Calculated properties

one-shot HSE06 on r2SCAN+rVV10 orbitals and geometries run on polar o-phase (Pca21) Hf₀.₅Zr₀.₅O₂ (011) film with 8 layers of metal ions and vacuum on both sides, polar axis c, Hf and Zr in alternate planes, with 1 × (O replaced by N on the positive face and H⁺ added on the negative face) per 37 Å² cell (remark: this method missed its lab check; sensitive to the arrangement of H; the k-mesh can miss a band edge) finished: ionization energy from the bulk VBM at the positive polar surface = 7.14 eV, ionisation energy I from bulk Ev at the surface with negative bound charge = 6.87 eV
r2SCAN+rVV10 run on a free-standing (101) film of 10 cation layers cut from polar orthorhombic (Pca21) HfO2, polar axis c, bare (remark: the same calculation in HSE06 missed its lab check; it may have no barrier to the lower form; only metastable; the k-mesh can miss a band edge) finished: ionization energy from the bulk VBM at the positive polar surface = 4.91 eV, ionisation energy I from bulk Ev at the surface with negative bound charge = 8.47 eV
one-shot HSE06 on r2SCAN+rVV10 orbitals and geometries run on substrate-free ZrO₂ film 2 cation layers thick, cut parallel to the (111) plane of the monoclinic P21/c crystal, double-sided H₂O adsorption, 4 per side per 49 Å² cell (remark: this method missed its lab check; sensitive to the arrangement of H; the k-mesh can miss a band edge) finished: ionization energy from the bulk VBM averaged over both surfaces = 7.18 eV